Computed values

compound  space group  theory  result
Cd2Mg8S8TeSe  Pm, monoclinic  PBEsol  mean Mg–neighbor distance (4 nearest neighbors) 2.508 Å
MgZn3S3Se  Amm2  PBE  mean Mg–neighbor distance (4 nearest neighbors) 2.458 Å
Li4Mg2SiGeO8  Pm  PBEsol  mean Mg–neighbor distance (4 nearest neighbors) 1.979 Å
ordered Mg0.25Zn0.75O  Cm, monoclinic  PBE  mean Mg–neighbor distance (4 nearest neighbors) 1.987 Å
magnesium metastannate  C2/m, monoclinic  PBE  mean Mg–neighbor distance (4 nearest neighbors) 2.032 Å
MgZnCd4Te6  Cm, monoclinic  PBEsol  mean Mg–neighbor distance (4 nearest neighbors) 2.778 Å; mean Zn–neighbor distance (4 nearest neighbors) 2.647 Å
Mg3Al2Si3N8  Pm  PBEsol  mean Mg–neighbor distance (4 nearest neighbors) 2.029 Å
ordered Mg0.5Zn0.5O  Cmmm, orthorhombic  PBE  mean Mg–neighbor distance (4 nearest neighbors) 1.987 Å
Mg3ZnSi4N8  P1, triclinic  PBE  mean Mg–neighbor distance (4 nearest neighbors) 2.100 Å
MgZn3SSeTe2  Pm, monoclinic  PBEsol  mean Mg–neighbor distance (4 nearest neighbors) 2.608 Å; mean Zn–neighbor distance (4 nearest neighbors) 2.525 Å
CdMgZnO3  P1  r2SCAN  mean Mg–neighbor distance (4 nearest neighbors) 1.975 Å
Cd2MgZnS2Se2  Fmm2  PBE  mean Mg–neighbor distance (4 nearest neighbors) 2.539 Å
Mg2Hg3ZnTe6  Cm  LDA  mean Mg–neighbor distance (4 nearest neighbors) 2.752 Å
Mg2HgZn3O6  C2  PBEsol  mean Mg–neighbor distance (4 nearest neighbors) 1.970 Å; mean Hg–neighbor distance (4 nearest neighbors) 2.243 Å
ordered Cd0.2Mg0.8O  Cm, monoclinic  PBE  mean Mg–neighbor distance (4 nearest neighbors) 2.001 Å
ordered Mg0.75Zn0.25Cl2  P1, triclinic  r2SCAN  mean Mg–neighbor distance (4 nearest neighbors) 2.344 Å